* Ti2Ni3Si4 [P-3m1]: OFR2 electronic density of states near the Fermi level (within about 0.2 eV) 0.412 states/eV per atom